optB88-vdW run on Al2NiCo3 [Cm, #8] (remark: doubtful: it includes the strain energy of another functional's geometry) finished: formation energy = -0.25 eV per atom
DFT-LDA run on Al5Pt4Ir [P4/mmm, #123] finished: formation energy = -0.95 eV per atom
HSE06 hybrid DFT run on In2Ti6N [P-3m1, #164] finished: formation energy = -0.60 eV per atom
DFT-LDA run on AuKS2O8 [P-1, #2] (remark: doubtful: it includes the strain energy of another functional's geometry) finished: formation energy = -1.46 eV per atom
rev-vdW-DF2 run on C10H8Br2Cl2Sb2Pt [P-1, #2] (remark: doubtful: it includes the strain energy of another functional's geometry) finished: formation energy = 0.08 eV per atom
r2SCAN meta-GGA run on Au2PdNi3Ta2 [Ibam, #72], Ibam-ordered, unlike-pair fraction 25% finished: formation energy = -0.20 eV per atom
PET-OMat-S (machine-learned potential) run on In4PdCa [Cmcm, #63] finished: formation energy = -0.45 eV per atom
OFR2 run on CrZrTi [Imma, #74] (remark: doubtful: it includes the strain energy of another functional's geometry) finished: formation energy = 0.10 eV per atom
DFT (PBEsol) run on GaPt2Hg2 [C2/c, #15] finished: formation energy = -0.22 eV per atom
HSE06 hybrid DFT run on AuSnBi [P3m1] (remark: doubtful: it includes the strain energy of another functional's geometry) finished: formation energy = 0.01 eV per atom
DFT-LDA run on ScNiCuAl [P-3m1] (remark: doubtful: it includes the strain energy of another functional's geometry) finished: formation energy = -0.52 eV per atom
optB88-vdW run on TaSnTiSe6 [P3m1, #156] (remark: doubtful: it includes the strain energy of another functional's geometry) finished: formation energy = -0.70 eV per atom
vdW-DF-C09 run on Hg4SnS5 [R-3m] finished: formation energy = -0.47 eV per atom
r2SCAN meta-GGA run on Ni2CeP2 [I4/mmm, #139] finished: formation energy = -1.07 eV per atom
HSE06 hybrid DFT run on TlSbF4 [C2] (remark: doubtful: it includes the strain energy of another functional's geometry) finished: formation energy = -2.23 eV per atom
HSE06 hybrid DFT run on ZrPt6Cu [P4/mmm] (remark: doubtful: it includes the strain energy of another functional's geometry) finished: formation energy = -0.72 eV per atom
DFT-LDA run on Zn2AuTi [P4/mmm, #123] finished: formation energy = -0.26 eV per atom
DFT-LDA run on BSe [F-43m, #216] finished: formation energy = 0.89 eV per atom
HSE06 hybrid DFT run on Cu3NbSe4 [I-42m] finished: formation energy = -0.50 eV per atom
r2SCAN meta-GGA run on Pt2Rh3Co2 [C2/m, #12] finished: formation energy = -0.05 eV per atom
r2SCAN+rVV10 run on MgLiSeH [R-3m, #166] (remark: doubtful: it includes the strain energy of another functional's geometry) finished: formation energy = -0.87 eV per atom
r2SCAN+SOC run on Pd6AlTe [P4/mmm, #123] finished: formation energy = -0.40 eV per atom
PET-OMAD-S (machine-learned potential) run on Cu4P3S4 [P-1] finished: formation energy = -0.24 eV per atom
RPA@PBEsol run on CrMn2Si [I4/mmm, #139] (remark: doubtful: it includes the strain energy of another functional's geometry) finished: formation energy = -0.17 eV per atom
r2SCAN+SOC run on ordered Mg0.5Zn1.5La [P4/mmm, #123] finished: formation energy = -0.23 eV per atom
HSE06 hybrid DFT run on FeGaCu2O4 [P-6m2, #187] finished: formation energy = -1.35 eV per atom
GAM run on Ni5Ti [C2/m, #12] finished: formation energy = -0.21 eV per atom
N12 run on USc6O12 [R-3, #148] (remark: doubtful: it includes the strain energy of another functional's geometry) finished: formation energy = -3.40 eV per atom
MACE-MPA-0 (machine-learned potential) run on ZnPdRuCa2 [Imm2, #44] finished: formation energy = -0.32 eV per atom
N12 run on Fe3Co3Pt2 [Fmmm] (remark: doubtful: it includes the strain energy of another functional's geometry) finished: formation energy = -0.07 eV per atom
r2SCAN+D3(BJ) run on Al3GaSbPAs2 [Imm2, #44], Imm2-ordered, unlike-pair fraction 50% finished: formation energy = -0.45 eV per atom
HSE06 hybrid DFT run on PtCo6Ir [P-6m2, #187] (remark: doubtful: it includes the strain energy of another functional's geometry) finished: formation energy = -0.11 eV per atom